DFT results

compound  space group  system  functional  remark  result
cubic Cu2O  Pn-3m, No. 224  point defect Mg_Cu, charge +1, atom: Cu with 2 O at 2.03 to 2.04 Å and 4 Cu at 2.32 to 2.62 Å, 2.8 Å from the defect  r²SCAN ΔSCF  such values missed their lab check, which had only other elements  core-level Cu 2p binding-energy shift (relative to the perfect crystal) 0.45 eV; initial-state part of the Cu 2p shift (relative to the perfect crystal) -0.04 eV; final-state (screening) part of the Cu 2p shift (relative to the perfect crystal) 0.49 eV
diamond cubic Si  Fd-3m  Ge on Si's site next to interstitial Cu, charge +1, atom: Cu with 9 Si at 2.41 to 2.76 Å and 1 Ge at 2.78 Å, part of the defect  PBEsol ΔSCF on r²SCAN geometries  such values missed their lab check, which had only other elements; one k-point can split like atoms by about 0.3 eV  core-level Cu 2p binding-energy shift (relative to interstitial Cu at charge +1) -0.04 eV